Simulation summary

Cu3TiTe4 (space group P-43m), wavelength: 633, thickness: 10 / DFT-PBEsol / volume-normalized absorption cross-section of a small spherical particle in water, averaged over λ = 400–700 nm 13.2 μm² per μm³ / volume-normalized absorption cross-section of a small spherical particle in water, averaged over λ = 700–1350 nm 3.07 μm² per μm³ / imaginary part of the interband dielectric function averaged over 800–2500 nm 3.6